First-principles data

[r2SCAN] ZnBe2I4Br2 in #72: hole effective mass in the lightest direction = 1.01 mₑ, largest principal effective mass of holes = 33.67 mₑ, hole density-of-states effective mass = 9.33 mₑ, splitting between the top two valence bands at the VBM = 0.17 eV, minimum splitting between the top two valence bands near the VBM = 0.00 eV, magnitude of the exchange splitting of the valence band edge = 0.00 eV
[a calculation of effective masses (r²SCAN on HSE06+D3's structure, without spin-orbit coupling)] SnGeI4 in #13: hole effective mass in the lightest direction = 0.54 mₑ, largest principal effective mass of holes = 1.51 mₑ, splitting between the top two valence bands at the VBM = 0.35 eV, smallest splitting between the lowest and next conduction bands near the conduction band minimum = 0.42 eV, minimum splitting between the top two valence bands near the VBM = 0.07 eV, absolute CBM offset between spin channels = 0.00 eV